TaW3 in Pm-3n, No. 223 by DFT-LDA => volume 16.1 Å³ per atom